First-principles data

crystal & case & functional & remark & result \\
\hline
P at the Cu(001)/TiN(001) coincidence interface & one solute atom per 0.83 nm², matched at 13:9 surface cells, rotated by 33.7°, TiN strained by 1.5% and 1.5% & r2SCAN & this method missed its lab check; an idealized interface, with no sites tried inside the TiN & change in Griffith work of interfacial separation per solute atom (Rice-Wang, negative if embrittling), solute on the copper fracture surface -0.92 eV; change in ideal work of separation per area, solute remaining on the Cu surface -0.18 J m⁻² \\
B3-type GaN with cation-site occupancies of 25% Mg and 25% Sn & stress-free, one quasi-random Ga24Mg12Sn12N48 cell & r2SCAN+rVV10 & - & effective coordination number of gallium 3.9; mean bond length around Ga 1.958 angstrom; effective coordination number of tin 4.0; mean bond length around Sn 2.063 angstrom; effective coordination number of magnesium 4.0; mean bond length around Mg 2.060 angstrom \\
an O vacancy near the interface of amorphous La2O3 on amorphous HfO2 & 3.2 Å into the amorphous HfO2 from interface 1, at a site bonded to 4 Hf & HSE06 & one site in one model; the defect moves or rebonds away from this site & integrated spin density in charge state +2 0.00 Bohr magnetons; shortest Hf–Hf internuclear distance across the vacancy with defect charge q = +2 3.39 angstrom \\
α-cristobalite SiO$_2$(101) surface with 4.9 single silanol groups per nm² & band of the Mo-Cl stretch of Cl bonded to Mo (one mode per cell) at the reacting site after the step O-MoCl3(OH)* + H2O → O-MoCl2(OH)2* + HCl (earlier: MoCl5 binds at O-H and loses Cl as HCl, then H2O replaces the grafted group's Cl with OH, releasing HCl), 1.6 nm² cell & rev-vdW-DF2 & such values missed their lab check in r2SCAN+rVV10; the product may have lower forms & harmonic frequency 397 cm^-1 \\
initially clean Cu(111) surface with H at a coverage of 6.1 × 10¹⁴ cm⁻² & recoil ejection of CuH from the surface, kick along the outward normal to the group CuH as a whole with ligands that it shared with its neighbours, which has 9 Cu-Cu, 1 Cu-H and 2 H-Cu bonds to the surface and whose Cu lies 0.94 Å below the highest atom, 0.66 nm² cell at 0 K, one trajectory after a recoil of 5.365 eV, the departing fragment being the kicked atoms with any ligands that hung on them, less any that have broken away & r2SCAN molecular dynamics & - & restoring force on the departing fragment at 134.82 fs 0.62 eV/Å; restoring force on the departing fragment at 178.82 fs 0.26 eV/Å \\
polar orthorhombic (Pca21) Hf$_{0.75}$Zr$_{0.25}$O$_2$ with Ti on 6.25% of the cation sites & stress-free, one quasi-random Hf23Zr7Ti2O64 cell, uniform polarization reversal through the tetragonal structure & PBEsol & the same calculation in r2SCAN+rVV10 missed its lab check; real films switch at far lower fields & intrinsic switching field from the maximum slope of the energy path, forward 12.7 MV/cm; intrinsic switching field from the maximum slope of the energy path, backward 17.6 MV/cm \\
HCOOH* dissociation into COOH* + H* on the Ru(10$\bar{1}$5) surface at an acac coverage of 1.8 nm⁻² & 1.69 nm² cell, acac: acetylacetonate & r2SCAN+rVV10//rev-vdW-DF2 & not checked against measurements & reaction energy at infinite separation of the adsorbed species -0.74 eV \\
amorphous Ga-Zn-O with Ga:Zn = 2:1 & O atom (bonded to 1 Ga and 2 Zn; 3.09 Å from the defect) at interstitial H (charge -1; as a hydroxyl; nearest metals Ga at 2.4 Å, Ga at 2.4 Å, Ga at 2.6 Å, Ga at 2.9 Å and Ga at 3.0 Å) & LAK on r2SCAN geometries & such values missed their lab check; a learned potential made the glass; metals trap two of the electrons; includes a lasting rearrangement of the glass & electric quadrupole coupling constant C_Q of the O-17 nucleus 4.87 MHz \\
(B, Lu)-codoped AlN in the rocksalt structure (4.17% and 4.17% of cation sites, respectively) & stress-free, one quasi-random Al44B2Lu2N48 cell & r2SCAN+rVV10 & - & effective coordination number of nitrogen 5.3; mean bond length around N 1.970 angstrom \\
SiO2 on Si(111) & Si atom (bonded to 3 O at 1.61 to 1.63 Å and 1 Si at 2.33 Å; 1.2 Å from the defect's centre; 2.3 Å into the amorphous SiO2 from the interface) at an O vacancy (charge 0; 2.5 Å into the amorphous SiO2 from the interface) in a stack & HSE06 ΔSCF & atoms' shifts narrowly missed their lab check; one small model of the interface; the frozen core made Si's shifts 12% too large in test molecules & ΔBE (Si 2p, same atom, with defect minus without) -0.69 eV \\
gaseous S(NEt2)2 & name: bis(diethylamido)sulfur & r2SCAN-D4//ωB97X-D3(BJ) & not checked against measurements & ionization energy without geometry relaxation 7.68 eV; adiabatic ionization energy 6.67 eV \\
diamond (carbon) & (Va$_{\mathrm{C}}$ + O$_{\mathrm{C}}$) complex, net spin 3 μB at charge -1 and 2 μB at charge -2 & DD-r2SCAN & the spin is unsure & configuration coordinate displacement ΔQ for the -1/-2 transition 0.70 amu^½ Å; largest atom displacement on changing charge state, -1/-2 0.16 angstrom \\
In-Ga-Zn oxide (amorphous, 1:2:1 metal atomic ratio) & metal with a share of the trapped electrons at an O vacancy holding one H (charge -1; with two electrons trapped on metals) & LAK ΔSCF on r2SCAN geometries & not checked against measurements; a learned potential made the glass; some sites may ionize in a larger cell; some sites aren't minima in HSE06; some sites include a lasting rearrangement of the glass; most sites are probably less stable than at charge +1 & Ga 2p binding energy shift scatter (1σ, 21 sites where the selected atom is Ga) 0.19 eV; In 3d binding energy shift scatter (1σ, 22 sites where the selected atom is In) 0.27 eV \\
rearranged form of bare monoclinic HfO2(001), then modified (O replaced by 2 F: 0.9 per nm²) & recoil ejection of HfF from the surface, kick along the outward normal to the group HfF as a whole with ligands that it shared with its neighbours, which has 6 Hf-O and 1 F-Hf bonds to the surface and whose Hf lies 1.42 Å below the highest atom, 1.06 nm² cell at 0 K & HSE06 on r2SCAN geometries & not checked against measurements & ΔE for removal of neutral HfF to infinity (all atoms frozen) 22.94 eV \\
Al(N(CH$_3$)$_2$)Cl bound to the Al termination of Ni$_2$Al$_3$(10$\bar{1}$1) & - & rev-vdW-DF2 & - & shortest bond from adsorbate Al to surface Al 2.65 angstrom; nearest surface Al distance from adsorbate N 1.99 angstrom; d(Al–N) in the adsorbate 1.98 angstrom; d(C–N) in the adsorbate 1.48 angstrom; d(Al–Cl) in the adsorbate 2.15 angstrom \\
transition state in the aqueous oxidation of the Si-H bond of Si(GeH3)3-H (a cluster model of SiGe) by peracetic acid with HF & 3 further explicit waters, etchant at 1 mol/L, its parts already together, one-step oxidation; at this point: Si-O forms, H-O forms, Si-H breaks, O-O breaks and 4 H transfers & ωB97M-V/SMD//B3LYP-D4 & - & Wiberg bond index (WBI) for the Si-H bond to the departing group 0.66; net atomic charge of the silicon centre from intrinsic atomic orbitals 0.46 e; intrinsic atomic orbital (IAO) charge of the departing hydrogen -0.09 e; WBI(Si–O, forming) 0.43 \\